- HfSiGe₂ in P4̄m2, no. 115: SCAN density of states within about 0.2 eV of the Fermi level 0.299 states/eV per atom, mean Fermi velocity 3.375 10⁵ m/s